DFT results

At the DFT (r2SCAN) level, SrPtGa [Pnma] shows an EFG V_zz (Sr) of 2.84 ×10²¹ V/m², an asymmetry parameter of the electric field gradient at Sr of 0.15, a magnitude of the Sr quadrupole coupling constant of 21.0 MHz, a highest Sr NQR frequency of 3.49 MHz, an EFG V_zz (Ga) of 2.16 ×10²¹ V/m² and an asymmetry parameter of the electric field gradient at Ga of 0.56.